DFT results

At the HSE06 level, copper diselenite (Pbcn) shows a computed minimum vertical gap between the valence and conduction bands of 3.04 eV.